| crystal | symmetry | method | cell volume per atom [Å^3/atom] |
|---|---|---|---|
| FeTe3 | P2_1/m | rev-vdW-DF2 | 24.7 |